Computed values

crystal & space group & theory & result \\
\hline
AlMg3Rh2Y3 & No. 189 & DFT (r2SCAN) & number of 4d electrons per yttrium atom in filled states 2.1; occupied Y 4d band centre relative to EF -2.03 eV; number of 4d electrons per rhodium atom in filled states 8.6; occupied Rh 4d band centre relative to EF -2.23 eV; number of 3p electrons per aluminum atom in filled states 3.3; occupied Al 3p band centre relative to EF -2.15 eV \\
CoLa4Te & No. 15 & DFT (r2SCAN) & number of 5d electrons per lanthanum atom in filled states 2.3; occupied La 5d band centre relative to EF -1.48 eV; number of 4f electrons per lanthanum atom in filled states 0.2; occupied La 4f band centre relative to EF -1.30 eV; number of 3d electrons per cobalt atom in filled states 7.9; occupied Co 3d band centre relative to EF -1.67 eV \\
F7Rb3Te & No. 127 & DFT (r2SCAN) & number of 2p electrons per fluorine atom in filled states 5.7; centre of gravity of the occupied F 2p states with respect to the top of the valence band -3.45 eV \\
CdSe4Tl2 & No. 82 & r2SCAN+rVV10 & number of 6s electrons per thallium atom in filled states 1.3; centre of gravity of the occupied Tl 6s states with respect to the top of the valence band -6.25 eV; number of 6p electrons per thallium atom in filled states 1.5; number of 4d electrons per cadmium atom in filled states 10; centre of gravity of the occupied Cd 4d states with respect to the top of the valence band -7.96 eV; number of 4p electrons per selenium atom in filled states 4.6 \\
Nb3Ti7 & No. 71 & DFT (r2SCAN) & number of 3d electrons per titanium atom in filled states 2.8; occupied Ti 3d band centre relative to EF -1.42 eV; number of 4d electrons per niobium atom in filled states 4.6; occupied Nb 4d band centre relative to EF -1.71 eV \\
Sr2CmRuO6 & No. 14 & DFT (r2SCAN) & number of electrons in occupied 6d states per curium atom 1.3; centre of the filled Cm 6d band with respect to the valence band maximum -3.52 eV; number of electrons in occupied 5f states per curium atom 7.1; centre of the filled Cm 5f band with respect to the valence band maximum -1.20 eV; number of 4d electrons per ruthenium atom in filled states 5.6; centre of gravity of the occupied Ru 4d states with respect to the top of the valence band -4.29 eV \\
Cl10Cs4Pb3 & No. 139 & r2SCAN+rVV10 & number of 5p electrons per cesium atom in filled states 6.0; centre of gravity of the occupied Cs 5p states with respect to the top of the valence band -8.04 eV; number of 6s electrons per lead atom in filled states 1.9; centre of gravity of the occupied Pb 6s states with respect to the top of the valence band -6.68 eV; number of 6p electrons per lead atom in filled states 1.3; number of 3p electrons per chlorine atom in filled states 5.6 \\
C13H12F3NO2 & No. 4 & r2SCAN+rVV10 & number of 2p electrons per nitrogen atom in filled states 3.6; centre of gravity of the occupied N 2p states with respect to the top of the valence band -2.65 eV; number of 2p electrons per fluorine atom in filled states 5.2; centre of gravity of the occupied F 2p states with respect to the top of the valence band -5.75 eV \\